Simulation summary

Within PBE0-D3(BJ) on r2SCAN+rVV10 geometries, one H2 molecule in Al$_2$SiO$_5$ (amorphous) (remark: not checked against measurements; a learned potential made the glass) is found to have a barrier to permeation (highest point of the easiest path through the glass, relative to the free gas, median over 5 cells) of 1.20 eV.
Within r2SCAN on r2SCAN+rVV10 geometries, one Cl2 molecule in amorphous SiOCN with 11 at.% H (Si$_{40}$O$_{40}$N$_{18}$C$_{10}$H$_{14}$ model) (one cell's bottleneck, 11 Si/1 C/3 N/7 O ring, center 2.12 Å from nearest pristine-glass atom, min. contact 2.46 Å (Cl–H)) (remark: not checked against measurements; the glass is a bond-switching model; for the intact gas, which may also react with the glass) is found to have a barrier to permeation (highest point of the easiest path through the glass, relative to the free gas) of 0.71 eV and a barrier to diffusion (highest point of the easiest path through the glass, relative to the lowest site) of 1.01 eV.
One Xe atom in organosilicate glass (SiCOH) with 25% of the bridging O atoms replaced by CH$_2$ (Si$_{32}$C$_{16}$O$_{48}$H$_{32}$ supercell) was studied in rev-vdW-DF2 on r2SCAN+rVV10 geometries (remark: not checked against measurements; the glass is a bond-switching model), where its barrier to permeation (highest point of the easiest path through the glass, relative to the free gas, median over 5 cells) equals 1.56 eV and its barrier to diffusion (highest point of the easiest path through the glass, relative to the lowest site, median over 5 cells) equals 1.70 eV.
One HCl molecule in hydrogenated amorphous silicon carbide (SiC:H) with 42% H (modelled as Si40C44H60) (at one cell's bottleneck, centred 1.82 Å from the nearest atom of the undisturbed glass, closest contact H to H 1.23 Å) was studied in r2SCAN+rVV10 (remark: not checked against measurements; the glass is a bond-switching model; for the intact gas, which may also react with the glass; a lower path may be missing), where its barrier to permeation (highest point of the easiest path through the glass, relative to the free gas) equals 1.16 eV, its barrier to diffusion (highest point of the easiest path through the glass, relative to the lowest site) equals 1.47 eV and its zero-point correction to the barrier to permeation equals 0.06 eV.
One CO molecule in Si$_{28}$B$_6$P$_4$O$_{75}$ model of BPSG with three B and two P for every 14 Si (migration bottleneck in a single cell, within a ring of 5 Si, 1 B, 1 P and 7 O, nearest atom of the unperturbed glass 2.03 Å from the center, C–O the shortest contact at 2.41 Å) was studied in rev-vdW-DF2 on r2SCAN+rVV10 geometries (remark: not checked against measurements; the glass is a bond-switching model), where its barrier to permeation (highest point of the easiest path through the glass, relative to the free gas) equals 0.82 eV and its barrier to diffusion (highest point of the easiest path through the glass, relative to the lowest site) equals 1.04 eV.
One Ne atom in hydrogen-free a-SiOC containing 9 at.% carbon (Si$_{42}$C$_{10}$O$_{64}$ cell) (one amorphous cell, at its Si14C1O13 ring bottleneck, nearest atom 2.97 Å from the center in the gas-free matrix, minimum penetrant–matrix distance Ne–O 2.97 Å) was studied in r2SCAN+rVV10 (remark: not checked against measurements; the glass is a bond-switching model; the top is approximate, as no saddle converged), where its barrier to permeation (highest point of the easiest path through the glass, relative to the free gas) equals -0.08 eV, its barrier to diffusion (highest point of the easiest path through the glass, relative to the lowest site) equals 0.06 eV and its zero-point correction to the barrier to permeation equals 0.01 eV.
Within r2SCAN+rVV10, one HCl molecule in organosilicate glass (SiCOH) with two methyl groups to three Si (modelled as Si27C18O45H54) (at one cell's bottleneck, centred 1.96 Å from the nearest atom of the undisturbed glass, closest contact H to O 1.91 Å) (remark: not checked against measurements; the glass is a bond-switching model; a lower path may be missing) is found to have a barrier to permeation (highest point of the easiest path through the glass, relative to the free gas) of -0.17 eV, a barrier to diffusion (highest point of the easiest path through the glass, relative to the lowest site) of 0.24 eV and a zero-point correction to the barrier to permeation of 0.06 eV.
One Kr atom in amorphous carbon hydrogenated to 36 at.% H (model composition C$_{96}$H$_{54}$) (at the bottleneck in one periodic cell, closest contact 2.14 Å between Kr of the gas and H of the glass, opening centred 1.64 Å from the nearest atom of the undisturbed structure) was studied in PBE0-D3(BJ) on r2SCAN+rVV10 geometries (remark: not checked against measurements; the glass is a bond-switching model), where its barrier to permeation (highest point of the easiest path through the glass, relative to the free gas) equals 2.32 eV and its barrier to diffusion (highest point of the easiest path through the glass, relative to the lowest site) equals 2.69 eV.